DFT results

| Crystal | Space group | Theory | Result |
|---|---|---|---|
| BaPdTe | I4_1md, #109 | r2SCAN+rVV10 | K0 59 GPa |
| LaPdCuGe2 | I-4m2, #119 | r2SCAN meta-GGA | EFG tensor eigenvalue Vzz for La 0.90 ×10²¹ V/m²; EFG asymmetry parameter η at the La site 0.00; La quadrupolar coupling magnitude 4.50 MHz; maximum lanthanum nuclear quadrupole resonance (NQR) frequency 0.965 MHz; EFG tensor eigenvalue Vzz for Cu 0.07 ×10²¹ V/m²; EFG asymmetry parameter η at the Cu site 0.00 |
| Ba3Pd2Zn4 | C2/m, #12 | r2SCAN meta-GGA | minimum Pd–Zn interatomic distance 2.60 Å; minimum Ba–Zn interatomic distance 3.31 Å |
| Pd12Au3Ga | P4/mmm, #123 | r2SCAN meta-GGA | average volume of palladium atoms by Bader partitioning 15.1 Å³; average volume of gold atoms by Bader partitioning 17.2 Å³; average volume of gallium atoms by Bader partitioning 11.6 Å³ |
| Ba4Hg3In | I4/mmm, #139 | r2SCAN meta-GGA | average volume of barium atoms by Bader partitioning 30.9 Å³; average volume of mercury atoms by Bader partitioning 41.9 Å³; average volume of indium atoms by Bader partitioning 45.8 Å³ |
| CuGa2AsS2 | I-4m2, #119 | r2SCAN meta-GGA | mh* (ab plane) 0.60 m_e; hole eff. mass (c direction) 0.87 m_e |
| Cs2RbHg2Br7 | I4/mmm, #139 | r2SCAN+rVV10 | m*_DOS (electrons) 0.37 m_e; effective DOS Nc (T = 300 K) 5.6e+18 cm^-3; energy separation to the next conduction band 1.72 eV; mh 0.96 m_e; effective hole mass for density of states calculations 3.0 m_e; VB effective density of states at 300 K 1.3e+20 cm^-3 |
| PtAu2Zn8 | C2/m, #12 | r2SCAN meta-GGA | color coordinate L* 87; a* value 3; CIE b* 11; metric chroma C*ab 11 |